First-principles data

* HfTi2B4 (Immm, no. 71): r2SCAN DOS near E_F (about ±0.4 eV) 0.332 states/eV per atom
* BaRhO6I (P312, no. 149): SevenNet-l3i5 (machine-learned potential) lowest zone-center optical phonon frequency (negative if imaginary) 88.24 cm-1
* Ba2NiZn (R3m), (11-20) surface, 8.7 Å film: r2SCAN vacuum work function 2.44 eV
* SiC (silicon carbide) (Cm, no. 8), (0 1 0) facet, 4.4 Å film: non-SCC DFTB (tight binding) specific surface energy 1.01 J m⁻² [expt.: SiC (phase not stated): mean surface energy 2.8 J/m² (ceramic)]
* TaRhCuGa (F-43m, no. 216), neutral Ta antisite on the Ga site, 32-atom cell: PBEsol+DMFT maximum dynamically screened moment of a d shell in the paramagnetic state 0.059 μ_B, largest equal-time local magnetic moment of any d shell 1.245 μ_B
* CdZnSi2As4 (I-4, no. 82), Au replacing Zn, 1 in 8: r2SCAN+D3(BJ) (remark: doubtful: the moment doesn't fit the electron count, so bands are partly filled on this k-mesh) computed width of the largest electronic gap close to E_F 1.000 eV, computed E_LUMO − E_HOMO 0.000 eV
* KIBr2 (R-3m, no. 166): HISS computed electronic band gap 3.42 eV
* Co4Al5Si (0 1 0) surface (C2/m, no. 12), 5.9 Å film: HSE06 (remark: doubtful: it includes the strain energy of another functional's geometry) specific surface energy 2.00 J m⁻²
* RbCrCl3 (C2/c), Fe substituting for Cr (site 2 of 2), 1 in 8: r2SCAN+rVV10 (remark: not the ground state; doubtful: it includes the strain energy of another functional's geometry) substitution energy 0.78 eV
* Ti3TaSn2 (P-3m1, no. 164): PBEsol average volume per atom 17.7 A^3/atom
* Ba4O3 (P-43m, no. 215), P replacing O, 1 in 12: HSE06 computed width of the largest electronic gap close to E_F 0.364 eV, computed E_LUMO − E_HOMO 0.000 eV
* BaAu3Si (P21/m, no. 11), As replacing Si, 1 in 6: r2SCAN substitution energy 0.19 eV
* In4BSb5 (Cm): HSE06 DOS near E_F (about ±0.4 eV) 0.030 states/eV per atom
* In2GaAs2Sb (I-4m2): MACE-MPA-0 (machine-learned potential) average volume per atom 29.8 A^3/atom
* Ca2LaTaN4 (Pmn21), neutral La vacancy, 32-atom cell: HSE06 computed width of the largest electronic gap close to E_F 2.102 eV, computed E_LUMO − E_HOMO 0.963 eV, total spin magnetic moment of the cell 3 μ_B, maximum site-projected spin moment 0.605 μ_B
* C14 YRu2 (10-10) surface, 4.5 Å film: r2SCAN+SOC vacuum work function 3.06 eV
* Y8As4P3S (R-3m, no. 166), neutral missing Y atom (next to 3 As, 2 P and 1 S), 32-atom cell, from the pure elements: optB88-vdW (remark: doubtful: it includes the strain energy of another functional's geometry) energy of formation 5.50 eV
* ordered Ge0.2Si0.8 (I-4m2, no. 119): HISS computed width of the largest electronic gap close to E_F 1.316 eV, computed E_LUMO − E_HOMO 1.316 eV [expt.: Ge0.2Si0.8 (alloy, amorphous): optical gap 1.62 eV (film, hydrogenated (a-Si1-xGex:H), glow discharge)]
* CoPTe (Pmn21, no. 31), neutral missing P atom, 24-atom cell: HSE06 DOS near E_F (about ±0.4 eV) 0.197 states/eV per atom
* ordered Ge0.25Si0.75 (I-42d, no. 122): r2SCAN average volume per atom 20.7 A^3/atom
* PtNiCu3 (1 1 0) surface (Imm2, no. 44), 6.3 Å film: PBEsol specific surface energy 1.76 J m⁻²
* Magnéli phase Ti6O11, P replacing O (site 1 of 11), 1 in 22: HSE06 DOS near E_F (about ±0.4 eV) 0.123 states/eV per atom, spin polarization ratio near the Fermi energy 42.65 %, total spin magnetic moment of the cell 3 μ_B, maximum site-projected spin moment 0.572 μ_B
* CsCdVCl6 (P312, no. 149), neutral H in an interstitial position, 27-atom cell: HSE06 computed E_LUMO − E_HOMO 0.580 eV, total spin magnetic moment of the cell 7 μ_B, maximum site-projected spin moment 2.553 μ_B
* Nb2W2STe7 (P3m1), neutral Li interstitial, 36-atom cell, from the pure elements: r2SCAN+rVV10 energy of formation -1.39 eV